{"formula": "AcCdSbSe", "sg": "Pmmn", "xc": "r2SCAN+rVV10", "crystal density [g/cm3]": 7.12, "energy relative to competing phases [meV per atom]": 99, "cohesive energy (E_coh) [eV atom⁻¹]": 3.90, "density of states at the Fermi level [per eV per atom]": 0.09}